r²SCAN with HSE06's shift predicts that amorphous As18Ge17Sb9Se56 (remark: a learned potential made the glass; this method failed a lab check: Tauc gap, between like materials) has a computed Tauc band gap of 1.405 eV.